formula & space group & method & atomic volume [Å^3/atom] \\
\hline
Ti4C3Bi & C2/m & r2SCAN meta-GGA & 13.8 \\
trigonal Sc$_2$CI$_2$ & No. 164 & r²SCAN+rVV10 & 23.1 \\
Mn2GaN & P63/mmc & SCAN & 11.7 \\
rhombohedral LiPdF$_6$ & No. 148 & r²SCAN+rVV10 & 11.1 \\